otherwise Cl-covered Si(001)-2×1, reaction CH3* + H* → CH4(g) (recombinative desorption) at the two atoms of one dimer (Si-CH3 and Si-H), 2.36 nm² cell; HSE06-D3(BJ)//r2SCAN+rVV10 with a CCSD(T) cluster correction (remark: r2SCAN+rVV10 missed its lab check on barriers; the reference surface relaxed to a lower form); activation barrier 3.09 eV; reverse barrier (from the adsorbed products) 1.14 eV
amorphous Si3N4 with 4.3×10¹⁴ cm⁻² NH2 and 4.3×10¹⁴ cm⁻² NH, reaction Mo(PhEt)2 → Mo(PhEt)* + PhEt (Mo(PhEt)2 = bis(ethylbenzene)molybdenum) at a full inhibitor layer of butanal (bound by butanal → C4H8O*; 0.9 per nm²), 1.16 nm² supercell; optB88-vdW//r2SCAN+rVV10 (remark: not checked against measurements; crowded by its periodic images; from a constrained structure, not a true saddle; its edge-sharing tetrahedra may be unusually reactive; one patch of a glass that a learned potential made; the slab has a lower form); activation barrier (from the adsorbed state) 1.41 eV
a-InGaZnO4 surface, OH coverage 6.9 nm⁻², etch step HF(g) → F (on 1 In) + H (on 1 O) (HF splitting its H-F bond, starting over Zn and O), 1.16 nm² surface cell; RPBE//r2SCAN+rVV10 (remark: not checked against measurements; one patch of a glass that a learned potential made; the surface is metastable, as it has a lower form); activation barrier (from the adsorbed state) 0.31 eV; transition-state energy (relative to the separated reactants) -0.20 eV; reverse barrier 0.19 eV
bare NiAl(110), reaction RuCp2 → C10H9Ru* + H* (by C-H scission; RuCp2 = bis(cyclopentadienyl)ruthenium), 0.92 nm² cell; RPBE//r2SCAN+rVV10 (remark: r2SCAN+rVV10 missed its lab check on barriers); activation barrier (from the adsorbed state) 1.36 eV; transition-state energy (relative to the separated reactants) 1.59 eV